Simulation summary

monoclinic TiHfSi4 (space group C2/m)
functional: DFT-PBE
D(E) averaged from about 0.4 eV below to about 0.4 eV above EF: 0.261 states/eV per atom